PBEsol+DMFT predicts that Fe$_{3}$Sn$_{4}$ in C2/m has a largest lasting moment of a d shell in the paramagnet of 1.650 μB, a largest instantaneous moment of a d shell of 2.227 μB and a mass enhancement of the quasiparticles of 3.690.
PBEsol+DMFT predicts that SrLaRu$_{2}$Si$_{2}$ in P4mm has a largest lasting moment of a d shell in the paramagnet of 0.057 μB, a largest instantaneous moment of a d shell of 1.420 μB and a mass enhancement of the quasiparticles of 1.042.
PBEsol+DMFT gives Fe in Fm$\bar{3}$m ([111] axis strained uniaxially by +1.5%) a largest lasting moment of a d shell in the paramagnet of 0.635 μB, a largest instantaneous moment of a d shell of 1.927 μB and a mass enhancement of the quasiparticles of 1.922.
PBEsol+DMFT gives RuCu$_{3}$Al$_{5}$ in I$\bar{4}$m2 (ε = +2.4% along [100], all other strain components zero) a largest lasting moment of a d shell in the paramagnet of 0.264 μB, a largest instantaneous moment of a d shell of 1.532 μB and a mass enhancement of the quasiparticles of 1.156.